Calculated properties

Within harmonic transition-state theory on optB88-vdW//rev-vdW-DF2, the reaction NH3* → NH2* + H* on Mo(110) precovered with 1.8 CH2CHCH2 per nm² (1.12 nm² cell) (remark: the same calculation in rev-vdW-DF2 missed its lab check on clean surfaces' barriers; any barrier to entering the layer is left out) is found to have a log10(reaction probability per collision from the gas) at 300 °C, site blocking by the layer ignored of -0.4.
the reaction Ru(C2H5)Cp(CO)2* → Ru(C2H4)Cp(CO)2* + H* on Ru(0001) precovered with 10.1 O per nm² (1.59 nm² cell) was studied in harmonic transition-state theory on rev-vdW-DF2 (remark: this method missed its lab check on clean surfaces' barriers; any barrier to entering the layer is left out; may be too fast, as any rise to the separated fragments isn't counted), where its log10(reaction probability per collision from the gas) at 300 °C, site blocking by the layer ignored equals -1.5.
the reaction Rh(acac)3* → Rh(acac)2* + acac* on Rh(111) precovered with 3.8 NH per nm² (1.57 nm² cell, acac: acetylacetonate) was studied in harmonic transition-state theory on r2SCAN+rVV10//rev-vdW-DF2 (remark: the same calculation in rev-vdW-DF2 missed its lab check on clean surfaces' barriers; the energy of spin polarization is rev-vdW-DF2's; any barrier to entering the layer is left out; only an estimate, as no saddle converged; the slab's lower magnetic state isn't used; may be too fast, as any rise to the separated fragments isn't counted), where its log10(reaction probability per collision from the gas) at 300 °C, site blocking by the layer ignored equals -2.3.
the reaction Ir(EtCp)(cod)* → Ir(cyclo[C(CHCH3)CHCHCHCH])(cod)* + H* on Ir(111) precovered with 7.4 O per nm² (1.61 nm² cell, cod: 1,5-cyclooctadiene) was studied in harmonic transition-state theory on optB88-vdW//rev-vdW-DF2 (remark: the same calculation in rev-vdW-DF2 missed its lab check on clean surfaces' barriers; may be too fast, as any rise to the separated fragments isn't counted), where its log10(reaction probability per collision from the gas) at 300 °C, site blocking by the layer ignored equals -1.6.